Simulation summary

Crystal  Space group  System  Method  Remark  Result
Mo(CH2CHCH2)4* + O* → Mo(CH2CHCH2)3* + CH2CH(CH2)O* on Mo(110) predosed to 9.1 O per nm²  -  periodic surface cell of 1.75 square nanometres  harmonic transition-state theory on optB88-vdW//rev-vdW-DF2  the same calculation in rev-vdW-DF2 missed its lab check on clean surfaces' barriers; the barrier may be far too high, as the path may not begin at the reactant's lowest pose; the path's real top is probably higher; only an estimate, as no saddle converged; may be too fast, as any rise to the separated fragments isn't counted  log10 of the forward rate constant in s⁻¹ (200 °C, per site at unit coverages) -14.0; log10 of the forward rate constant in s⁻¹ (300 °C, per site at unit coverages) -9.1; log10 of the forward rate constant in s⁻¹ (400 °C, per site at unit coverages) -5.7
α-GaN  -  N–Sc defect pair (N(i)–Sc(Ga)), charge -1, C1 symmetry, local vibrational mode: the 4th highest of 5, in a phonon gap  r2SCAN  its lab check passed, but had no case like this; the structure may be metastable in r2SCAN  harmonic wavenumber 414 cm-1; harmonic wavenumber (¹⁵N in place of ¹⁴N at the defect's N) 409 cm-1
amorphous In-Ga-Zn oxide (In:Ga:Zn = 1:3:2)  -  Zn atom (bonded to 4 O; 3.73 Å from the defect) at interstitial H (charge +1; as a hydroxyl; nearest metals Ga at 2.4 Å, Ga at 2.5 Å, Ga at 2.5 Å, Zn at 2.6 Å and In at 3.1 Å)  r2SCAN  not checked against measurements; a learned potential made the glass; without the cell's charged background, about 0.2 eV higher per unit of positive charge; with the core hole its sign may differ  initial-state Zn 1s binding-energy shift (relative to its element's mean in the defect-free film) -0.23 eV; initial-state Zn 1s binding-energy shift (relative to the same atom without the defect) 0.14 eV
reaction Ni(tmeda)Cl2* → Ni(tmeda)Cl* + Cl* on Ni/Si-terminated NiSi(111) precovered with 2.6 Si per nm²  -  1.54 nm² cell, tmeda: tetramethylethylenediamine  r2SCAN+rVV10//rev-vdW-DF2  the same calculation in rev-vdW-DF2 missed its lab check on clean surfaces' barriers; the surface itself rearranges; may be bound too weakly, as this method favours another spin; further bonds break past the saddle; it binds differently on the clean surface  energy of the transition state less that on the clean surface, both relative to the gas 0.67 eV
ordered Hf0.5Zr0.5O2  Pc  H–Ta defect pair (H(i)–Ta(Hf)), polar orthorhombic phase, Hf and Zr in alternate (001) planes, charge -1, spin 1/2, about C1 symmetry, nucleus: Zr with 7 O at 2.03 to 2.27 Å, 3.42 Å from the atom with the most spin  HSE06  hardly checked against measurements for such a metal; the isotropic part lacks core polarization  axial ⁹¹Zr hyperfine coupling b (A∥ = a + 2b) 0.66 MHz
alpha-quartz GeO2  P3121  Si–Al defect pair (Si(Ge)–Al(Ge)), charge -1, C1 symmetry, local vibrational mode: the highest of 11, mainly a stretch of O-Si  r2SCAN  its lab check passed, but had no case like this  harmonic wavenumber 1091 cm-1; harmonic wavenumber (³⁰Si in place of ²⁸Si at the defect's Si) 1081 cm-1; harmonic wavenumber (¹⁸O in place of ¹⁶O at an O 1.59 Å from the defect's Si) 1054 cm-1
rock-salt MgO  -  Na–N defect pair (Na(Mg)–N(O)), energetically preferred configuration in each charge state  DD-r2SCAN  the supercell may bias an open shell's anisotropy; not checked against measurements  slope of the formation energy with tensile biaxial strain in the (001) plane (charge +3, Fermi level at the valence band top, minimum over orientations) -435 meV/%; slope of the formation energy with tensile biaxial strain in the (001) plane (charge +3, Fermi level at the valence band top, maximum over orientations) -315 meV/%; slope of the formation energy with tensile strain under uniaxial stress along [110] (charge +3, Fermi level at the valence band top, minimum over orientations) -252 meV/%; slope of the formation energy with tensile strain under uniaxial stress along [110] (charge +3, Fermi level at the valence band top, maximum over orientations) -110 meV/%
amorphous In-Ga-Zn-O (In:Ga:Zn = 1:4:1)  -  Ga atom (with a share of the trapped electrons; neighbours O at 1.84, 1.92 and 2.01 Å; nearest metal In at 2.61 Å; 2.63 Å from the defect) at interstitial H (charge -1; as a hydroxyl; nearest metals Ga at 2.5 Å, Ga at 2.6 Å, In at 2.8 Å, Ga at 2.8 Å and Ga at 3.6 Å)  HSE06 ΔSCF on r2SCAN geometries  not checked against measurements; a learned potential made the glass; metals trap two of the electrons, and in HSE06 such forms are almost never as stable as charge +1; without the cell's charged background, about 0.2 eV higher per unit of positive charge  core-level Ga 2p binding-energy shift (relative to its element's mean in the defect-free film) -0.71 eV
step H2* + F* → HF* + H* on Ru(0001) with a preadsorbed F coverage of 11.8 nm⁻²  -  periodic surface cell of 1.02 square nanometres  r2SCAN+rVV10//rev-vdW-DF2  not checked against measurements; an adsorbed state may be short-lived  reaction energy (each species adsorbed separately) -1.25 eV
a-In2O3  -  In atom (bonded to 5 O; 3.86 Å from the defect) at interstitial H (charge -1; as H on metal; nearest metals In at 1.9 Å, In at 2.0 Å, In at 2.8 Å, In at 3.3 Å and In at 3.6 Å)  r2SCAN  such values missed their lab check, which had only other elements; a learned potential made the glass; usually not the lowest form at this charge  quadrupole coupling C_Q of ¹¹⁵In 91 MHz; field-gradient asymmetry η 0.62
cubic SrTiO3 (Pm-3m) containing 6.2×10²⁰ cm⁻³ substitutional F on O sites (1.23% site fraction)  -  periodic charge-neutral doping, pristine r2SCAN lattice constants, SOC not included  TASK on r2SCAN geometries  not checked against measurements; forms that distort the whole host were lower  shift of the valence band edge on doping (aligned at the host's cores) -0.039 eV; spectral weight kept by the valence band edge 98 %; share of the valence band edge on F 0.1 %; shift of the conduction band edge on doping (aligned at the host's cores) 0.048 eV; spectral weight kept by the conduction band edge 99 %; share of the conduction band edge on F 0.0 %
polar orthorhombic (Pca21) ZrO2 with Sr on 6.25% of the cation sites and compensating vacancies on 3.12% of the O sites  -  on a (001) polar-phase template at 0% epitaxial strain, in its own energetically favored orientation, one Zr30Sr2O62 quasirandom configuration  r2SCAN+rVV10  not checked against measurements  energy relative to the polar Pca21 film 0.0 meV per formula unit